Calculated properties

Formula & Case & Method & Remark & Result \\
\hline
coherent interface of Rh(111) with Ru(0001) & 1:1 interface supercell, azimuthal rotation 0°, misfit strain of -0.6% and -0.6% taken up by Ru & DFT (PBEsol) & the same calculation in r2SCAN missed its lab check; an idealized interface & work of adhesion (W$_{adh}$) 5.48 J/m2 \\
hcp Ru(0001) / Zr-terminated CuAl2-type Zr2Si(110) junction & layers listed bottom to top, 4:1 commensurate supercell, up to 1% strain, close-packed directions misaligned by 27° between successive crystals & RPBE & the same calculation in r2SCAN missed its lab check; an idealized interface & W$_a$ for Zr$_2$Si over Ru 3.55 J/m2 \\
Ru(0001) under a methylated silica monolayer that faces it with 2 methyl groups and 2 hydroxyl groups per Si8O12 cell & a model of a low-k dielectric & RPBE+D4 & not checked against measurements; an idealized interface; its dispersion energy is unsure & work of adhesion (W$_{adh}$) 0.304 J/m2 \\
hcp Ti(0001) / Si-terminated fluorite CoSi2(111) junction & layers listed bottom to top, 12:7 commensurate supercell, up to 1.1% strain, close-packed directions misaligned by 11° between successive crystals & r2SCAN meta-GGA & this method missed its lab check; an idealized interface & W$_a$ for CoSi$_2$ over Ti 3.83 J/m2 \\
bcc Mo(110) / 15 atomic planes of O-terminated monoclinic MoO2(010) / bcc Mo(110) junction & stack listed bottom to top, 12:3:12 surface unit cells, maximum strain 2.8%, twist between close-packed rows of successive crystals 12° then 12° & r2SCAN meta-GGA & this method missed its lab check; an idealized interface; a layer is distorted or partly rebuilt & W$_a$ of the upper Mo/MoO$_2$ interface 2.98 J/m2 \\
C54 TiSi2(001) / one sheet of graphene / bcc Mo(110) junction & listed from the bottom up, matched at 7:28:21 surface cells, strained by up to 2.9%, each crystal's close-packed rows turned from the last one's by 7° then 4°, with a the shortest axis and c the longest, taking the sheet's zigzag rows & vdW-DF-cx & the same calculation in r2SCAN missed its lab check; an idealized interface & work of adhesion (between the lower TiSi2 and the graphene) 0.70 J/m²; work of adhesion (between the graphene and the upper Mo) 1.33 J/m² \\
fcc Rh(111) / Mo-terminated A15 Mo3Al(001) junction & layers listed bottom to top, 15:4 commensurate supercell, up to 2.1% strain, close-packed directions misaligned by 14° between successive crystals & r2SCAN meta-GGA & this method missed its lab check; an idealized interface; it has moments that may be an artifact & W$_a$ for Mo$_3$Al over Rh 4.88 J/m2 \\
bcc W(110) / 7 atomic planes of N-terminated rock-salt TiN(111) / hcp Ru(0001) junction & stack listed bottom to top, 10:9:12 surface unit cells, maximum strain 3.1%, twist between close-packed rows of successive crystals 0° then 29° & r2SCAN meta-GGA & this method missed its lab check; an idealized interface & W$_{adh}$ between the lower W slab and TiN 4.20 J/m2; W$_a$ of the upper Ru/TiN interface 2.63 J/m2 \\
(0001)/(111)-oriented Ru(hcp)/Al(fcc) interface & ordered bottom → top, strained ≤2.2%, close-packed directions in parallel & RPBE & the same calculation in r2SCAN missed its lab check; an idealized interface & adhesion work of Al atop Ru 4.13 J/m2 \\
Si-terminated fluorite CoSi2(111) / C11b MoSi2(110) junction & bottom-to-top order, commensurate at 4:3 surface unit cells, ≤2.2% strain, close-packed directions aligned & RPBE & the same calculation in r2SCAN missed its lab check; an idealized interface; a lower structure may exist & MoSi$_2$-on-CoSi$_2$ work of adhesion 1.99 J/m2 \\
11 atomic planes of Ta-terminated cubic (rock-salt) TaN(111) sandwiched between two fcc Cu(111) electrodes & layers given from bottom to top, coincidence supercell of 13:9:13 surface cells, strain ≤ 1.5%, close-packed directions rotated by 14° then 14° from one crystal to the next, both leads in the same orientation & r2SCAN meta-GGA & this method missed its lab check; an idealized interface; a lower structure may exist & W$_a$ of the upper Cu/TaN interface 4.03 J/m2 \\
bcc Mo(110) / 6 atomic planes of Ta-terminated anti-CdI2-type Ta2N(0001) / bcc Mo(110) junction & listed bottom to top, 9:8:9 surface-cell match, strain ≤ 2.5%, close-packed rows parallel & RPBE & the same calculation in r2SCAN missed its lab check; an idealized interface & W$_a$ of the upper Mo/Ta$_2$N interface 4.99 J/m2 \\
hcp Ru(0001) / Pnma Rh2Si(010) junction & layers listed bottom to top, 12:2 commensurate supercell, up to 2.4% strain, close-packed directions misaligned by 3° between successive crystals & DFT (PBEsol) & the same calculation in r2SCAN missed its lab check; an idealized interface & W$_a$ for Rh$_2$Si over Ru 4.45 J/m2 \\
C2/m CuAl(010) / 4 atomic planes of hcp Ru(0001) / C2/m CuAl(010) junction & stack listed bottom to top, 1:11:1 surface unit cells, maximum strain 3.5%, twist between close-packed rows of successive crystals 5° then 5° & DFT (PBEsol) & the same calculation in r2SCAN missed its lab check; an idealized interface & interfacial work of adhesion between Ru and the overlying CuAl 4.21 J/m2 \\
TiN(111)/Cu(111) contact (Ti-terminated rock-salt TiN, fcc Cu) & layers listed bottom to top, 9:13 commensurate supercell, up to 0.8% strain, close-packed directions misaligned by 14° between successive crystals & RPBE & the same calculation in r2SCAN missed its lab check; an idealized interface & Cu-on-TiN work of adhesion 3.04 J/m2 \\
TiN(111)/Ir(111) contact (Ti-terminated rock-salt TiN, fcc Ir) & layers listed bottom to top, 13:16 commensurate supercell, up to 0.4% strain, close-packed directions misaligned by 14° between successive crystals & DFT (PBEsol) & the same calculation in r2SCAN missed its lab check; an idealized interface & Ir-on-TiN work of adhesion 5.96 J/m2 \\
the hcp Ru(0001) / L12 Ni3Si(111) junction & listed from the bottom up, matched at 13:4 surface cells, strained by up to 0.2%, each crystal's close-packed rows turned from the last one's by 14° & DFT (PBEsol) & the same calculation in r2SCAN missed its lab check; an idealized interface & W$_a$ for Ni$_3$Si over Ru 4.28 J/m2 \\
the bcc Mo(110) / 4 atomic planes of bcc Ta(110) / CsCl-type NiAl(110) junction & listed from the bottom up, matched at 6:6:4 surface cells, strained by up to 2.4%, each crystal's close-packed rows turned from the last one's by 0° then 16° & RPBE & the same calculation in r2SCAN missed its lab check; an idealized interface; a layer is distorted or partly rebuilt & work of adhesion (between the lower Mo and the Ta) 5.19 J/m²; interfacial work of adhesion between Ta and the overlying NiAl 3.10 J/m2 \\
the hcp Ru(0001) / L10 TiAl(101) junction & listed from the bottom up, matched at 4:2 surface cells, strained by up to 2.7%, close-packed rows parallel & r2SCAN meta-GGA & this method missed its lab check; an idealized interface & W$_a$ for TiAl over Ru 5.01 J/m2 \\
the bcc Mo(110) / 4 atomic planes of bcc Ta(110) / hcp Ru(0001) junction & listed from the bottom up, matched at 5:5:6 surface cells, strained by up to 2.6%, each crystal's close-packed rows turned from the last one's by 0° then 19° & DFT (PBEsol) & the same calculation in r2SCAN missed its lab check; an idealized interface & work of adhesion (between the lower Mo and the Ta) 6.15 J/m²; thermodynamic work of adhesion, Ta/upper Ru interface 5.24 J/m2 \\
the fcc Al(111) / 4 atomic planes of rock-salt TiN(001) / fcc Al(111) junction & listed from the bottom up, matched at 12:10:12 surface cells, strained by up to 3.7%, close-packed rows parallel, the two leads aligned & DFT (PBEsol) & the same calculation in r2SCAN missed its lab check; an idealized interface & W$_a$ of the upper Al/TiN interface 1.26 J/m2 \\
Ir/TiC/Ir via interface, fcc Ir(111) on both sides, with 4 atomic planes of rock-salt TiC(001) & films in order from the bottom, supercell of 16/11/16 surface cells, strained ≤ 1.3% to match, close-packed rows of each film at 4° then 4° to those of the film below, lower and upper leads as twin variants & RPBE & the same calculation in r2SCAN missed its lab check; an idealized interface; a lower structure may exist & W$_a$ of the upper Ir/TiC interface 2.38 J/m2 \\
Ta-terminated rock-salt TaN(111) barrier layer of 3 atomic planes between bcc Mo(110) leads & stack listed bottom to top, 6:5:6 surface unit cells, maximum strain 0.9%, twist between close-packed rows of successive crystals 19° then 19° & RPBE & the same calculation in r2SCAN missed its lab check; an idealized interface & W$_a$ of the upper Mo/TaN interface 4.54 J/m2 \\
fcc Cu(111) / Al2Mo-terminated R-3c Al5Mo(0001) junction & layers listed bottom to top, 4:1 commensurate supercell, up to 1.6% strain, close-packed directions misaligned by 28° between successive crystals & RPBE & the same calculation in r2SCAN missed its lab check; an idealized interface & W$_a$ for Al$_5$Mo over Cu 2.32 J/m2 \\
the coincidence interface of Ir(111) with two sheets of graphene & matched at 13:16 surface cells, rotated by 13.9°, graphene strained by -0.5% and -0.5% & r2SCAN+rVV10 & the same calculation in r2SCAN missed its lab check; an idealized interface & work of adhesion (W$_{adh}$) 0.58 J/m2 \\
MnP-type NiSi(010) / hcp Ti(0001) junction & layers listed bottom to top, 1:4 commensurate supercell, up to 2.7% strain, close-packed directions misaligned by 13° between successive crystals & RPBE & the same calculation in r2SCAN missed its lab check; an idealized interface; a lower structure may exist & Ti-on-NiSi work of adhesion 3.85 J/m2 \\
bcc Mo(110) / 1 atomic plane of hcp Ti(0001) / bcc Mo(110) junction & listed bottom to top, 15:14:15 surface-cell match, strain ≤ 0.9%, close-packed rows parallel & r2SCAN meta-GGA & this method missed its lab check; an idealized interface; a layer is distorted or partly rebuilt & thermodynamic work of adhesion, Ti/upper Mo interface 5.13 J/m2 \\
hcp Ru(0001) / C40 VSi2(0001) junction & bottom-to-top order, commensurate at 3:1 surface unit cells, ≤1.7% strain, close-packed directions aligned & RPBE & the same calculation in r2SCAN missed its lab check; an idealized interface & W$_a$ for VSi$_2$ over Ru 4.27 J/m2 \\
hcp Ru(0001) (bottom) / ZrAl(001) in the CrB structure (top) & layers listed bottom to top, 8:3 commensurate supercell, up to 2.8% strain, close-packed directions misaligned by 9° between successive crystals & r2SCAN meta-GGA & this method missed its lab check; an idealized interface & W$_a$ for ZrAl over Ru 4.33 J/m2 \\
bcc Mo(110) / 4 atomic planes of hcp Ti(0001) / fcc Cu(111) junction & stack listed bottom to top, 10:9:12 surface unit cells, maximum strain 1.9%, twist between close-packed rows of successive crystals 0° then 29° & DFT (PBEsol) & the same calculation in r2SCAN missed its lab check; an idealized interface & work of adhesion (between the lower Mo and the Ti) 5.09 J/m²; thermodynamic work of adhesion, Ti/upper Cu interface 3.61 J/m2 \\
coincidence interface of Mo(110) with Ru(0001) & 15:16 interface supercell, azimuthal rotation 24.7°, misfit strain of 3% and 0.9% taken up by Ru & r2SCAN meta-GGA & this method missed its lab check; an idealized interface & work of adhesion (W$_{adh}$) 4.95 J/m2 \\
hcp Ru(0001) / one sheet of h-BN / hcp Ru(0001) junction & listed bottom to top, matched 13:16:13 in surface cells, largest strain 1.4%, twist angles 14° then 14° between close-packed rows of neighbouring layers, using the sheet's zigzag rows & r2SCAN+rVV10 & the same calculation in r2SCAN missed its lab check; an idealized interface; a layer is distorted or partly rebuilt & work of adhesion (between the h-BN and the upper Ru) 1.02 J/m² \\